formula	space group	case	functional	remark	result
dimolybdenum carbide	Pbcn	Li_i diffusion, cell edges ordered a < c < b	PBEsol on r2SCAN geometries	not checked against measurements	migration energy for three-dimensional diffusion 1.58 eV; formation energy of the highest transition state for Li migration, referenced to bulk Li 4.54 eV
NO adsorbed on Ru(0001) precovered with 1.3 cod per nm²	-	1.59 nm² cell, cod: 1,5-cyclooctadiene	optB88-vdW//rev-vdW-DF2	the same calculation in rev-vdW-DF2 missed its lab check on clean surfaces; the clean surface's cell may differ in width	change in E_ads with respect to the pristine surface (positive = less strongly bound) -0.16 eV
non-crystalline In-Zn oxide of metal composition In:Zn = 1:3	-	Zn atom (bonded to 4 O at 1.96 to 2.01 Å), pristine structure from quench run 5	r2SCAN with semicore states	such values missed their lab check; a learned potential made the glass	⁶⁷Zn C_Q 20.4 MHz
polar orthorhombic ZrO2 (space group 29) with cation-site Tm at 6.25% and compensating O vacancies on 1.56% of the O sublattice	-	relaxed lattice parameters and positions (zero stress), one Zr30Tm2O63 SQS, no configurational averaging	r2SCAN+rVV10	not checked against measurements	Hill bulk modulus, BH 208 GPa; GH 100 GPa
cation-anion co-doped ZrO2 (Nb on 6.25% of metal sites, N on 3.12% of anion sites) in the antipolar orthorhombic Pbca phase	-	relaxed lattice parameters and positions (zero stress), one Zr30Nb2O62N2 SQS, no configurational averaging	r2SCAN+rVV10	-	cell volume per cation 33.51 Å^3
amorphous SiO2 with 4.1 OH per nm²	-	band of the antisymmetric Si-C stretch of CH3 bonded to Si (mixed with the skeletal bend at Si bonded to two C, Cl and O; one mode per cell) at the reacting site after the step O-H* + SiMe3Cl → O-SiMe2Cl* + CH4, 1.5 nm² cell	DFT-PBEsol	not checked against measurements; one small patch, and a learned potential made the glass; the product may have lower forms; rough, from few k-points	IR intensity per cell summed over both in-plane directions 140 km/mol
the reaction Ni(CO)4* → Ni(CO)3* + CO* on Ni-terminated δ-Ni2Si(100) (axes b < a < c) precovered with 22.9 Ni per nm²	-	1.05 nm² cell	r2SCAN+rVV10//rev-vdW-DF2	the same calculation in rev-vdW-DF2 missed its lab check on clean surfaces' barriers; may include the slab's own magnetism; the top lies below the separated reactants or products	saddle-point energy with respect to the gaseous reactant -3.36 eV
the reaction Ta(NH2)Cp(CO)2* → TaCp(CO)2* + NH2* on N-terminated ε-TaN(10-11)	-	-	harmonic transition-state theory on rev-vdW-DF2	this method missed its lab check on barriers; a pose with a barely broken bond is lower; further bonds break past the saddle	log10 of the reverse reaction rate per site in s⁻¹ at unit coverages and 300 °C 2.5
gas-phase protonolysis TS for HfCl4 + CH3CH2OH → Hf(CH3CH2O)Cl3 + HCl	-	singlet PES	ωB97X-D3(BJ)	-	bond-breaking Hf···Cl distance 2.77 Å; bond order (Mayer) of the Hf–Cl bond undergoing cleavage 0.39; bond-breaking H···O distance 1.44 Å; bond order (Mayer) of the H–O bond undergoing cleavage 0.19; Hf-O distance (forming bond) 2.00 Å; Mayer bond order of the forming Hf-O bond 0.85
interstitial Ir in a-SiOₓ with stoichiometry parameter x = 1.5	-	charge +2 e, most stable site in each amorphous cell, cell-averaged	DFT-r2SCAN	this method missed its lab check; the glass is a bond-switching model	nearest-neighbour distance from Ir 2.21 Å
gaseous Fe(iPr-amd)	-	name: (N,N'-diisopropylacetamidinato)iron	G0W0@ωB97X-D3(BJ)//ωB97X-D3(BJ)	not checked against measurements; a ground state's spin is unsure	vertical ionization energy from occupied level 37 (counted from the HOMO, degenerate levels as one) 18.8 eV; vertical ionization energy from occupied level 38 (counted from the HOMO, degenerate levels as one) 20.2 eV; vertical ionization energy from occupied level 39 (counted from the HOMO, degenerate levels as one) 22.3 eV; vertical ionization energy from occupied level 40 (counted from the HOMO, degenerate levels as one) 23.5 eV; vertical ionization energy from occupied level 41 (counted from the HOMO, degenerate levels as one) 23.5 eV; vertical ionization energy from occupied level 42 (counted from the HOMO, degenerate levels as one) 25.0 eV
cubic yttria	Ia-3	nickel-for-yttrium substitution (Ni_Y), charge 0, spin 1/2, on the Y site with 6 O at a mean 2.28 Å, about Ci symmetry, nucleus: O with 3 Y at 2.20 to 2.25 Å and 1 Ni at 2.33 Å, 2.33 Å from the atom with the most spin, mean of 2 alike	r2SCAN on HSE06 geometries	in a test radical the isotropic part was over 25% off the all-electron value	isotropic ¹⁷O HFCC -41.0 MHz; ¹⁷O anisotropic hfi parameter (A∥ − a)/2 -13.9 MHz
isolated Pd adatom at a close-packed step edge of Cu(100)	-	-	transition-state theory on r2SCAN+rVV10	this method missed its lab check on barriers; the prefactor is assumed, and may be tenfold off	frequency per pathway of exchange descent at the step edge at 25 °C 32 s⁻¹; frequency per pathway of exchange descent at the step edge at 100 °C 5100 s⁻¹; frequency per pathway of exchange descent at the step edge at 250 °C 1.7e+06 s⁻¹; frequency per pathway of exchange descent at the step edge at 400 °C 4.1e+07 s⁻¹
ferroelectric Pca2_1 Hf0.5Zr0.5O2(001) film sandwiched between Mo(110) electrodes under short-circuit conditions	-	8 cation planes thick, ordered alloy, bcc Mo strained to fit the film, abrupt single-domain model, polarization relative to cubic fluorite, Ru replacing the metal in the top electrode's first plane, P pointing away from the top interface	RPBE on r2SCAN+rVV10 geometries	the same calculation in HSE06 missed its lab check	n-type Schottky barrier with polarisation pointing away from the interface 1.67 eV; φBn at the interface where P points from the film into the electrode 1.32 eV; hole barrier height for polarization directed away from the interface 2.47 eV; hole injection barrier at the electrode to which the polarization points 2.82 eV
c-boron nitride	-	niobium-for-boron substitution (Nb_B), using elemental reference phases for the atomic chemical potentials	rev-vdW-DF2 with HSE06 band edges	not converged with the cell's size; not checked against measurements	formation energy with the Fermi level at midgap 10.37 eV; defect charge state q (EF at midgap) 1 e
bare amorphous InGaZnO4	-	one impact of a neutral 25 eV Ar atom, incident along the normal, on a line that passes 1.57 Å from Ga 1.9 Å below the top and 1.76 Å from O 2.2 Å below the top, slab at 0 K, depths below the host's highest atom, negative above it	r2SCAN molecular dynamics	one trajectory, not a mean; a learned potential made the glass	projectile depth in the 31.7 fs snapshot 1.50 Å; projectile depth in the 38.5 fs snapshot 2.09 Å; projectile depth in the 60.5 fs snapshot 3.66 Å; projectile depth in the 100.4 fs snapshot 5.16 Å; projectile depth in the 155.4 fs snapshot 5.67 Å; projectile depth in the 255.9 fs snapshot 4.49 Å